Simulation summary

Compound, Space group, Theory, Calculated direct band gap [eV], Calculated energy gap including spin-orbit interaction [eV]
AgNb3O8, P21/c, HSE06 hybrid DFT, 3.31, 3.20